Au3BiIn3Sb2 (P3m1), (11-20) slab, film thickness 6.9 Å by HSE06 (remark: doubtful: it includes the strain energy of another functional's geometry) → surface energy 0.36 J m-2
BGaRu2 (P21/m) by PBEsol → DOS near E_F (about ±0.4 eV) 0.424 states/eV per atom
Cl5Cs2MoO (I4mm), (100) slab, film thickness 10.7 Å by PBEsol → surface energy 0.10 J m-2
AlPtTh (P-62m), (10-10) slab, film thickness 12.5 Å by r2SCAN → DOS near E_F (about ±0.2 eV) 0.625 states/eV per atom